orthorhombic C12H12GdNaO12 (C2221) / r2SCAN+rVV10 / hole mass (along c) 1.1 m_e
orthorhombic LiCa3Bi2H (Pnma) / r2SCAN+rVV10 / nearest neighbours (Li–H) 2.14 Å / nearest neighbours (Ca–H) 2.40 Å / nearest neighbours (Li–Bi) 2.75 Å
tetragonal Y2HfPt3Si4 (P-4m2) / r2SCAN meta-GGA / electrons per atom (filled shells, Y 4d) 2.1 / band centre from the Fermi level (filled shells, Y 4d) -2.85 eV / electrons per atom (filled shells, Hf 5d) 3.2 / band centre from the Fermi level (filled shells, Hf 5d) -2.60 eV / electrons per atom (filled shells, Pt 5d) 8.9 / band centre from the Fermi level (filled shells, Pt 5d) -4.57 eV
orthorhombic AgZr6N4 (Cmcm) / r2SCAN meta-GGA / states at the Fermi level 0.39 per eV per atom
monoclinic ScZrMo2C3 (Cm) / r2SCAN meta-GGA / elastic constant (C46) 4.2 GPa
Zr2GeAs3 (P-4m2) / r2SCAN meta-GGA / unscreened plasma energy of free electrons 3.96 eV / least unscreened plasma energy over polarisations 1.79 eV / lowest plasmon 18.52 eV / sunlight absorbed by an opaque piece 47 % / daylight through a 10 nm film 24 % / width of hyperbolic range 0.00 eV
orthorhombic La2CuInS5 (Pnma) / r2SCAN meta-GGA / quadrupole coupling size (In) 75.0 MHz / highest NQR line (In) 12.4 MHz
orthorhombic BaCaAl2 (Cmcm) / r2SCAN meta-GGA / electrons per atom (filled shells, Ba 5p) 6.0 / band centre from the Fermi level (filled shells, Ba 5p) -14.28 eV / electrons per atom (filled shells, Al 3p) 2.9 / band centre from the Fermi level (filled shells, Al 3p) -2.02 eV
tetragonal Rb2KHfOF5 (I4mm) / r2SCAN meta-GGA / volume 19.0 Å³ per atom
tetragonal DyCu2Si2 (I4/mmm) / r2SCAN meta-GGA / absorption of a small sphere in water (400 to 700 nm) 15 μm²/μm³ / absorption of a small sphere in water (700 to 1350 nm) 6.4 μm²/μm³
KCeHg2Br8 (P-1) / r2SCAN+rVV10 shifted to the HSE06 gap / refractive index at long wavelengths 1.82 / electronic permittivity 3.30 / refractive index at 589 nm 1.85 / birefringence at long wavelengths 0.153 / birefringence at 589 nm 0.164 / Abbe number 33
Sc5AgIn6 (Immm) / r2SCAN meta-GGA / net moment 0.00 μB per atom